{"formula": "oxygen-deficient ferroelectric o-phase ZrO2 (Pca2_1), uncompensated, O-site vacancy fraction 1.56%", "case": "Zr32O63 supercell in its lowest-energy orientation, clamped to the +2% biaxially strained (111) plane of the polar phase", "xc": "HSE06 on r2SCAN+rVV10 geometries", "remark": "not checked against measurements", "computed band gap (counting any defect levels) [eV]": 2.2}
{"formula": "(La, V):ZrO2, antipolar orthorhombic Pbca, La/(all cations) = 3.12%, V/(all cations) = 3.12%", "case": "cell and ions relaxed to zero stress, single Zr30LaVO64 SQS cell", "xc": "HSE06 on r2SCAN+rVV10 geometries", "remark": "not checked against measurements", "computed band gap (counting any defect levels) [eV]": 3.1}
{"formula": "a parallel bilayer of Bi2SeTe2 in AbCaB AbCaB stacking", "case": "sites lettered from the bottom, anions in capitals", "xc": "optB86b-vdW", "remark": "not checked against measurements", "computed band gap [eV]": 0.6}
{"formula": "zinc blende BeO with Zn on 33.3% of the cation sites", "case": "stress-free, one quasi-random Be32Zn16O48 cell", "xc": "r2SCAN+rVV10", "remark": "the same calculation in HSE06 missed its lab check", "computed band gap (counting any defect levels) [eV]": 3.9}
{"formula": "wurtzite GaN with Zn on 37.5% of the cation sites and Mo on 12.5% of the cation sites", "case": "stress-free, one quasi-random Ga24Zn18Mo6N48 cell", "xc": "DFT-HSE06", "remark": "this method missed its lab check; only r2SCAN+rVV10 found the lowest electronic state", "computed band gap (counting any defect levels) [eV]": 0.7}
{"formula": "rutile-structured TiO2 with Ti-site co-substitution of 1 Gd and 1 Ta per 16-f.u. supercell", "case": "space group Cm, lowest-energy configuration sampled, fully relaxed at zero pressure", "xc": "DD-PBE0 on r2SCAN+rVV10 geometries", "remark": "not checked against measurements; the rutile cell can't hold a distortion that may lower it; 4f levels left out", "computed band gap [eV]": 3.1}
{"formula": "polar Pca2₁ phase of ZrO2 with 6.25 cat.% Ta and N on 3.12% of anion sites", "case": "σ = 0, one Zr30Ta2O62N2 SQS supercell, coherent polarization reversal with polar/spacer layer exchange", "xc": "HSE06 on r2SCAN+rVV10 geometries", "remark": "the band's highest image may be no saddle; another path to the same state is lower", "computed band gap (at the transition state) [eV]": 5.2}
{"formula": "Ruddlesden-Popper-type Sr4Ti3O10 with 2 K and 2 Ta substituting for Sr and Ti, respectively, per 2 formula units", "case": "most favorable arrangement found, C2 symmetry, no external stress", "xc": "DD-PBE0 on r2SCAN+rVV10 geometries", "remark": "not checked against measurements; the Ruddlesden-Popper cell can't hold tilts that may lower it", "computed band gap [eV]": 3.9}
{"formula": "α-In2Se3-type monolayer of AlGaS2Se with S-Al-Se-Ga-S stacking from the bottom", "case": "reversed form, fourfold metal above, in the cell of the polar form with fourfold metal below", "xc": "HSE06 on r2SCAN+rVV10 geometries", "remark": "not checked against measurements", "computed band gap [eV]": 2.2}
{"formula": "ZrS2-supported ZrSSe layer (Se-Zr-S bottom to top) in AbC BcA registry", "case": "stacking listed bottom to top, anions in uppercase, layers strained to a common in-plane lattice constant", "xc": "rev-vdW-DF2", "remark": "not checked against measurements", "computed band gap [eV]": 0.4}
{"formula": "layered hexagonal (held flat) AlN with Be on 25% of the cation sites and Si on 25% of the cation sites", "case": "stress-free, one quasi-random Al24Be12Si12N48 cell", "xc": "r2SCAN+rVV10", "remark": "the same calculation in HSE06 missed its lab check", "computed band gap (counting any defect levels) [eV]": 2.6}
{"formula": "non-polar orthorhombic (Pbcn) Hf0.5Zr0.5O2 with Si on 3.12% of the cation sites and Ce on 3.12% of the cation sites", "case": "stress-free, one quasi-random Hf15Zr15SiCeO64 cell", "xc": "HSE06 on r2SCAN+rVV10 geometries", "remark": "not checked against measurements", "computed band gap (counting any defect levels) [eV]": 4.3}
{"formula": "bilayer of ZrSSe (S-Zr-Se from the bottom) in AbC BcA stacking", "case": "site letters run upward through the stack, cations lowercase and anions uppercase", "xc": "rev-vdW-DF2", "remark": "not checked against measurements", "computed band gap [eV]": 0.5}
{"formula": "polar Pca2₁ phase of HfO2 with 9.38 cat.% Y and 9.38 cat.% V", "case": "cell and ions relaxed to zero stress, single Hf26Y3V3O64 SQS cell", "xc": "HSE06 on r2SCAN+rVV10 geometries", "remark": "not checked against measurements", "computed band gap (counting any defect levels) [eV]": 3.4}
{"formula": "polar orthorhombic (Pca21) HfO2 with Sr on 6.25% of the cation sites and compensating vacancies on 3.12% of the O sites", "case": "0% biaxially strained (001) film, disorder represented by a single Hf30Sr2O62 SQS, concerted polarization flip, polar and spacer layers exchanging roles", "xc": "HSE06 on r2SCAN+rVV10 geometries", "computed band gap (at the transition state) [eV]": 5.6}
{"formula": "antipolar orthorhombic (Pbca) ZrO2 with Tb on 12.5% of the cation sites and compensating vacancies on 3.12% of the O sites", "case": "stress-free, one quasi-random Zr28Tb4O62 cell", "xc": "HSE06 on r2SCAN+rVV10 geometries", "remark": "not checked against measurements; 4f levels left out", "computed band gap (counting any defect levels) [eV]": 5.2}
{"formula": "antipolar orthorhombic (Pbca) Hf0.5Zr0.5O2 doped with 3.12 cat.% Be, charge-compensated by oxygen vacancies on 1.56% of the O sites", "case": "coherent with the (111) plane of the polar phase at 0% biaxial strain, in its own most stable orientation, one SQS supercell (Zr16Hf15BeO63)", "xc": "r2SCAN+rVV10", "remark": "not checked against measurements", "computed band gap (counting any defect levels) [eV]": 4.4}
{"formula": "ZnO:Li,Y (8.33 and 8.33 cat%, respectively), layered hexagonal structure with the layers fixed flat", "case": "cell and ions relaxed to zero stress, single Zn40Li4Y4O48 SQS cell", "xc": "HSE06 on r2SCAN+rVV10 geometries", "remark": "this method missed its lab check", "computed band gap (counting any defect levels) [eV]": 2.6}
{"formula": "polar orthorhombic (Pca21) Hf0.5Zr0.5O2 with Na on 6.25% of the cation sites and compensating vacancies on 4.69% of the O sites", "case": "cell and ions relaxed to zero stress, single Hf15Zr15Na2O61 SQS cell", "xc": "DFT-r2SCAN", "remark": "not checked against measurements", "computed band gap (counting any defect levels) [eV]": 4.2}
{"formula": "In+Lu co-substituted AlN in the zinc blende structure (cation site fractions: In 8.33%, Lu 8.33%)", "case": "cell and ions relaxed to zero stress, single Al40In4Lu4N48 SQS cell", "xc": "HSE06 on r2SCAN+rVV10 geometries", "remark": "this method missed its lab check", "computed band gap (counting any defect levels) [eV]": 4.3}
{"formula": "layered hexagonal (held flat) AlN with Ca on 16.7% of the cation sites and Si on 16.7% of the cation sites", "case": "clamped to the wurtzite phase's (0001) plane at +3% biaxial strain, one quasi-random Al32Ca8Si8N48 cell", "xc": "DFT-PBEsol", "remark": "the same calculation in HSE06 missed its lab check", "computed band gap (counting any defect levels) [eV]": 2.3}
{"formula": "HfSSe (Se/Hf/S, bottom to top) atop monolayer HfS2, AbC BaC stacking", "case": "stacking listed bottom to top, anions in uppercase, layers strained to a common in-plane lattice constant", "xc": "HSE06 on r2SCAN+rVV10 geometries", "remark": "not checked against measurements", "computed band gap [eV]": 1.4}
{"formula": "Ga-substituted Zn0.67Mg0.33O in the zinc blende structure, 4.17% of cation sites, charge-balanced by empty cation sites (2.08% of cation sites)", "case": "cell and ions relaxed to zero stress, single Zn29Mg16Ga2O48 SQS cell", "xc": "HSE06 on r2SCAN+rVV10 geometries", "remark": "this method missed its lab check", "computed band gap (counting any defect levels) [eV]": 2.8}
{"formula": "a (111) superlattice of rock-salt SrO and BaO", "case": "3 and 1 cation planes in turn, stress-free, space group R-3m", "xc": "DD-PBE0 on r2SCAN+rVV10 geometries", "remark": "not checked against measurements", "computed band gap [eV]": 4.9}
{"formula": "polar Pca2₁ phase of Hf0.5Zr0.5O2 with 3.12 cat.% Y and 3.12 cat.% P", "case": "σ = 0, Hf15Zr15YPO64 SQS (one configuration), lowest path found for P reversal of 32 f.u., no constraint on the path", "xc": "HSE06 on r2SCAN+rVV10 geometries", "computed band gap (at the transition state) [eV]": 5.4}
{"formula": "ZrO2:Ba,W (6.25 and 6.25 cat%, respectively) in the monoclinic P21/c phase", "case": "cell and ions relaxed to zero stress, single Zr28Ba2W2O64 SQS cell", "xc": "HSE06 on r2SCAN+rVV10 geometries", "remark": "not checked against measurements", "computed band gap (counting any defect levels) [eV]": 4.1}
{"formula": "antipolar orthorhombic (Pbca) HfO2 doped with 6.25 cat.% Pr, charge-compensated by oxygen vacancies on 1.56% of the O sites", "case": "cell and ions relaxed to zero stress, single Hf30Pr2O63 SQS cell", "xc": "DFT-PBEsol", "remark": "not checked against measurements; 4f levels left out", "computed band gap (counting any defect levels) [eV]": 4.0}
{"formula": "perovskite PbTiO3", "case": "(110) film at -2% biaxial strain, space group Pm", "xc": "HSE06 on r2SCAN+rVV10 geometries", "remark": "not checked against measurements", "computed band gap [eV]": 2.9}
{"formula": "antipolar orthorhombic (Pbca) ZrO2 with Ti on 12.5% of the cation sites", "case": "clamped to the polar phase's (111) plane at 0% biaxial strain, in its own lowest orientation, one quasi-random Zr28Ti4O64 cell", "xc": "HSE06 on r2SCAN+rVV10 geometries", "remark": "not checked against measurements", "computed band gap (counting any defect levels) [eV]": 4.5}
{"formula": "polar orthorhombic (Pca21) ZrO2", "case": "(011) film at -3% biaxial strain, lowest unconstrained path found for polarization reversal in 32 formula units", "xc": "HSE06 on r2SCAN+rVV10 geometries", "computed band gap (at the transition state) [eV]": 5.4}
{"formula": "polar Pca2₁ phase of ZrO2 with 6.25 cat.% Sr and 12.5 cat.% Nb", "case": "σ = 0, Zr26Nb4Sr2O64 SQS (one configuration), lowest path found for P reversal of 32 f.u., no constraint on the path", "xc": "HSE06 on r2SCAN+rVV10 geometries", "computed band gap (at the transition state) [eV]": 4.6}
{"formula": "monoclinic (P21/c) Hf0.75Zr0.25O2 with Gd on 6.25% of the cation sites and compensating vacancies on 1.56% of the O sites", "case": "stress-free, one quasi-random Hf23Zr7Gd2O63 cell", "xc": "HSE06 on r2SCAN+rVV10 geometries", "remark": "not checked against measurements; 4f levels left out", "computed band gap (counting any defect levels) [eV]": 5.3}